Simulation summary

With DFT-PBE, we obtain for MgCaO2 (space group R-3m, No. 166) ((11-20) in-plane biaxial strain of +2%) a directional harmonic mean hole mass ⟨1/mh*⟩⁻¹ of 0.930 mₑ, a ΔE vs. the undeformed cell of 7.791 meV/atom and an average in-plane stress (σxx + σyy)/2 (tensile > 0) of 5.013 GPa.

Calculations on cotunnite-type barium hydride with DFT-PBEsol yield a directional harmonic mean hole mass ⟨1/mh*⟩⁻¹ of 1.024 mₑ.

With DFT-PBEsol, we obtain for AuAlSSe (space group Cc) (on the lattice of AgAlSSe) a directional harmonic mean hole mass ⟨1/mh*⟩⁻¹ of 0.592 mₑ.

With DFT-PBEsol, we obtain for In2AlGaSe6 (space group P1, No. 1) a directional harmonic mean hole mass ⟨1/mh*⟩⁻¹ of 0.397 mₑ.

With r2SCAN+SOC, we obtain for Pb2SnTiO6 (space group Fm-3m, No. 225) ((001) plane strained biaxially by -2.25%, remaining dimensions unchanged) a directional harmonic mean hole mass ⟨1/mh*⟩⁻¹ of 0.492 mₑ, a ΔE vs. the undeformed cell of 18.57 meV/atom and an average in-plane stress (σxx + σyy)/2 (tensile > 0) of -10.96 GPa.

With DFT-PBEsol, we obtain for YAlO3 (yttrium orthoaluminate) (space group Imma, No. 74) (uniaxial [100] strain of -2.25%, laterally clamped) a directional harmonic mean hole mass ⟨1/mh*⟩⁻¹ of 0.945 mₑ, a ΔE vs. the undeformed cell of 6.734 meV/atom and a uniaxial stress σ (positive in tension) of -9.300 GPa.

With DFT-PBEsol, we obtain for Al3P2As (space group Imm2, No. 44) a directional harmonic mean hole mass ⟨1/mh*⟩⁻¹ of 0.309 mₑ.

Calculations on defect chalcopyrite cadmium gallium telluride with DFT-PBE yield a directional harmonic mean hole mass ⟨1/mh*⟩⁻¹ of 0.222 mₑ.

Calculations on ordered Ge0.5Si2.5N4 (space group Pm, No. 6) ([010] axis strained uniaxially by +2%) with DFT (r2SCAN) yield a directional harmonic mean hole mass ⟨1/mh*⟩⁻¹ of 1.025 mₑ and a uniaxial stress σ (positive in tension) of 9.898 GPa.

With vdW-DF-cx, we obtain for ordered Ge0.25Si0.75O2 (space group Fmm2, No. 42) (P = 12 GPa) (remark: doubtful) a directional harmonic mean hole mass ⟨1/mh*⟩⁻¹ of 1.918 mₑ.

Calculations on YSc2InN4 (space group R-3m, No. 166) ([0001] axis strained uniaxially by -3.6%) with optB88-vdW yield a directional harmonic mean hole mass ⟨1/mh*⟩⁻¹ of 0.605 mₑ.

Calculations on ordered Ga0.5Al0.5P (space group P3m1, No. 156) with revPBE yield a directional harmonic mean hole mass ⟨1/mh*⟩⁻¹ of 0.316 mₑ.

Calculations on ordered Sc0.5In0.5N (space group Cm, No. 8) with DFT (r2SCAN) yield a directional harmonic mean hole mass ⟨1/mh*⟩⁻¹ of 0.733 mₑ.

With DFT-PBEsol, we obtain for LuInGa2O6 (space group R3, No. 146) (remark: doubtful) a directional harmonic mean hole mass ⟨1/mh*⟩⁻¹ of 2.683 mₑ.

Calculations on ordered Cd0.5Zn0.5S (space group P-4m2, No. 115) ([110] axis strained uniaxially by -1%) with DFT (LDA) yield a directional harmonic mean hole mass ⟨1/mh*⟩⁻¹ of 0.301 mₑ, a ΔE vs. the undeformed cell of 0.303 meV/atom and a uniaxial stress σ (positive in tension) of -0.404 GPa.

With DFT-PBE, we obtain for Ga6NP5 (space group C222, No. 21) a directional harmonic mean hole mass ⟨1/mh*⟩⁻¹ of 0.195 mₑ.

With DFT-PBEsol, we obtain for InGa3Al3N7 (space group Cm, No. 8) (remark: doubtful) a directional harmonic mean hole mass ⟨1/mh*⟩⁻¹ of 0.618 mₑ.

With DFT-PBEsol, we obtain for Cs2CdSnBr5Cl (space group Amm2) (on the lattice of Cs2PbSnBr5Cl) a directional harmonic mean hole mass ⟨1/mh*⟩⁻¹ of 0.281 mₑ.

With SCAN, we obtain for cubic double perovskite Ba2CaMoO6 ((001) plane strained biaxially by +3%, remaining dimensions unchanged) (remark: doubtful) a directional harmonic mean hole mass ⟨1/mh*⟩⁻¹ of 1.919 mₑ.

With DFT-PBE, we obtain for NaLiBa2P2 (space group P-62m, No. 189) a directional harmonic mean hole mass ⟨1/mh*⟩⁻¹ of 0.312 mₑ.

Calculations on ordered W0.25Mo0.75O3 (space group Pm, No. 6) ((001) in-plane biaxial strain of +3%) with rev-vdW-DF2 yield a directional harmonic mean hole mass ⟨1/mh*⟩⁻¹ of 1.973 mₑ, a ΔE vs. the undeformed cell of 15.95 meV/atom and an average in-plane stress (σxx + σyy)/2 (tensile > 0) of 6.365 GPa.

With GLLB-SC, we obtain for ZrGeSi2O8 (space group C2/m) (+0.8% biaxial strain in the (001) plane) a directional harmonic mean hole mass ⟨1/mh*⟩⁻¹ of 1.861 mₑ.

With PBE+D3(BJ), we obtain for SrO (strontium oxide) (space group P4/nmm, No. 129) (remark: doubtful) a directional harmonic mean hole mass ⟨1/mh*⟩⁻¹ of 1.465 mₑ.

With DFT-PBEsol, we obtain for PbH2 (space group P41212) a directional harmonic mean hole mass ⟨1/mh*⟩⁻¹ of 0.993 mₑ.